Simulation summary

With r2SCAN, we obtain for orthorhombic Hf₂ZrN₄ [Cmcm] a r2SCAN λep at 0.1 e⁻/atom doping of 0.43, an Allen-Dynes logarithmic average frequency ωln for n-type doping of 0.1 carriers per atom, calculated with r2SCAN of 29.6 meV, a superconducting Tc from an anisotropic r2SCAN calculation with 0.1 extra electrons/atom of 1.8 K and a r2SCAN-calculated critical temperature for superconductivity at an electron doping level of 0.1 per atom of 1.8 K.